Simulation summary

[PBE0-D3(BJ)] gaseous [Pb(NMe2)2]2: shortest Pb-N distance, centre to ligand = 2.156 angstrom, r_max(Pb–N), central atom to ligand = 2.385 angstrom, IAO partial charge of the central Pb atom = 0.70 e, Bader partial charge on the Pb centre = 1.07 e, distance between the two central atoms = 3.578 angstrom